Simulation summary

unsupported (100) nanosheet comprising 2 cationic layers of antipolar Pbca-HfO₂, Miller indices referred to a 10.0 × 5.2 × 5.0 Å cell, clean surface / r2SCAN+rVV10 (remark: the same calculation in HSE06 missed its lab check; the k-mesh can miss a band edge) / ionisation energy (from the bulk band edge, mean of both faces) 7.54 eV